Calculated properties

hydroxylated monoclinic HfO$_2$(-111) with 2.3×10¹⁴ cm⁻² terminal and 2.3×10¹⁴ cm⁻² bridging OH groups, reaction O-H* + Sb(OEt)3 → O-Sb(OEt)2* + EtOH (first ligand exchange), 1.31 nm² cell; transition-state theory on HSE06-D3(BJ)//r2SCAN+rVV10 (remark: r2SCAN+rVV10 missed its lab check on barriers; crowded by its periodic images; other bonds change too; the products lie above the transition state; the saddle may be that of another motion); lg(k/s⁻¹), adsorbed state → TS, at 100 °C: 5.9; lg(k/s⁻¹), adsorbed state → TS, at 200 °C: 7.5; lg(k/s⁻¹), adsorbed state → TS, at 300 °C: 8.6; lg(k/s⁻¹), adsorbed state → TS, at 400 °C: 9.4
Ag_1 on Rh(110); transition-state theory on RPBE with PBEsol's prefactor (remark: the same calculation in r2SCAN+rVV10 missed its lab check on barriers); rate constant k$_{hop}$(25 °C) per path, second easiest direction: 1.1 s⁻¹; rate constant k$_{hop}$(100 °C) per path, second easiest direction: 340 s⁻¹; rate constant k$_{hop}$(250 °C) per path, second easiest direction: 240000 s⁻¹; rate constant k$_{hop}$(400 °C) per path, second easiest direction: 9e+06 s⁻¹
the aqueous equilibrium [Rh(H2O)6]³⁺ + NH2OH ⇌ [Rh(NH2OH)(H2O)5]³⁺ + H2O, ligand, in any protonation state: hydroxylamine; r2SCAN-D4/SMD//B3LYP-D4 with no outer waters (remark: the same calculation in ωB97M-V/SMD missed its lab check; the method's mean absolute error on like measurements is 10.1 log units); log10 of the stability constant at 25 °C: 13.2
wurtzite BeO (space group P6$_3$mc, #186), H interstitial next to F at the O position, charge -2, Cs symmetry, local vibrational mode: the 2nd highest of 3; r2SCAN; KE(defect H)/KE(mode): 0.96; angle of the mode eigenvector to the crystallographic c axis at the defect's hydrogen atom: 80 °
amorphous ternary oxide containing indium and zinc in a mole ratio of 1 to 2, O atom (bonded to 2 In and 1 Zn at 1.93 to 2.22 Å), defect-free, quenched sample 5; r2SCAN with semicore states (remark: such values missed their lab check; a learned potential made the glass); nuclear quadrupole coupling constant C_Q of ¹⁷O: 5.54 MHz
tungsten carbide WC (space group P-6m2, #187), Pd diffusion via vacancies, on W's site, paired with a vacancy of W, rich limits set by the pure elements or spontaneous vacancies, ignoring other compounds; PBEsol on r2SCAN geometries (remark: the same calculation in r2SCAN missed its lab check; diffusion in real samples may be far faster); activation energy of diffusion with equilibrium vacancies, W-rich: 9.90 eV; activation energy of diffusion with equilibrium vacancies, C-rich: 9.40 eV
H at an interstitial site in amorphous In-Al-Zn oxide (In:Al:Zn = 3:1:2 at. ratio), 154-atom sample no. 2, Fermi level at the conduction band minimum, against ½H2; HSE06 (relaxed in HSE06) (remark: a learned potential made the glass; not checked against measurements; includes a lasting rearrangement of the glass); most-stable-site formation energy (charge -1, OH plus two adjacent trapped electrons): -0.26 eV
monoclinic ZrO$_2$ (space group P2$_1$/c, #14), H interstitial next to Al at the Zr position, charge -1, spin 1/2, about C1 symmetry, nucleus: Zr with 7 O at 2.05 to 2.30 Å, 5.79 Å from the atom with the most spin; HSE06 (remark: hardly checked against measurements for such a metal; this charge is never the stable one; the orbital term is left out, and may be large; the isotropic part lacks core polarization); ⁹¹Zr dipolar hyperfine term T (A∥ = a$_{iso}$ + 2T): 0.39 MHz
amorphous SiO$_2$ with a surface OH density of 4.1 nm⁻², reaction O-H* + O-InCl2* → (O)2InCl* + HCl (later ligand exchange; following O-H* + InCl3 → O-InCl2* + HCl; the grafted In is bonded to one O and one OH of the surface), 1.45 nm² cell; r2SCAN+rVV10 (remark: may be largely strain; one patch of a glass that a learned potential made); ZPVE correction to the reaction energy to the separated products: -0.15 eV
CuAl$_2$ intermetallic (space group I4/mcm, #140), randomly distributed substitutional Ga on Al sites, 6.2 per 100 lattice sites, or 9% of the Al sites; PBEsol; N(E$_F$): 0.33 states/(eV atom)
niobium nitride NbN (space group P-6m2, #187), Ni diffusion via vacancies, on N's site, paired with a vacancy of N; r2SCAN (remark: not checked against measurements); vacancy–solute binding energy, positive for attraction: 0.81 eV
amorphous Ga-Zn oxide (Ga:Zn = 1:5), Zn atom (bonded to 4 O; 3.49 Å from the defect) at an O vacancy holding one H (charge -1; as H on metal; the missing O was bonded to 4 Zn; nearest metals Zn at 1.6 Å, Zn at 1.8 Å, Zn at 1.8 Å, Zn at 2.5 Å and Zn at 3.4 Å); r2SCAN (remark: not checked against measurements; a learned potential made the glass; metals trap two of the electrons, and in HSE06 such forms are almost never as stable as charge +1; without the cell's charged background, about 0.2 eV higher per unit of positive charge; with the core hole its sign may differ); initial-state Zn 1s core-level binding energy shift relative to the Zn average in the defect-free film: -0.05 eV; initial-state ΔBE(Zn 1s) vs. the same atom without the defect: -0.07 eV